Within rev-vdW-DF2, *CH3C(CH)(CH3)NH2 → *CH3C(C)(CH3)NH2 + *H over Mo(110) (remark: this method missed its lab check) is found to have an activation barrier relative to the adsorbed reactant of 0.41 eV.
the dissociation of adsorbed N2O into adsorbed NO and N on Ru(0001) at an EtCp precoverage of 1.9 nm⁻² (slab cell with a surface area of 1.59 nm²) was studied in optB88-vdW//rev-vdW-DF2 (remark: the same calculation in rev-vdW-DF2 missed its lab check on clean surfaces' barriers), where its activation barrier relative to the adsorbed reactant equals 0.14 eV, its transition-state energy relative to the separately adsorbed products equals 2.04 eV and its transition-state level on the energy profile, with the gas-phase reactant as zero equals -1.43 eV.
Within r2SCAN+rVV10//rev-vdW-DF2, CH dissociation (CH* → C* + H*) on Rh(111) with atomic iodine preadsorbed at 6.0 nm⁻² (slab cell with a surface area of 1.01 nm²) (remark: the same calculation in rev-vdW-DF2 missed its lab check on clean surfaces' barriers; the slab's lower magnetic state isn't used) is found to have an activation barrier relative to the adsorbed reactant of 1.38 eV, a transition-state energy relative to the separately adsorbed products of 0.75 eV and a transition-state destabilisation relative to the clean surface, both energies referenced to the gas (positive = less stable) of 0.96 eV.
the reaction Ni(acac)* → Ni(CH3C(O)CHC(CH2)O)* + H* on Ni/Si-terminated NiSi(010) (axes b < a < c) (acac: acetylacetonate) was studied in rev-vdW-DF2 (remark: this method missed its lab check), where its activation barrier relative to the adsorbed reactant equals 0.81 eV.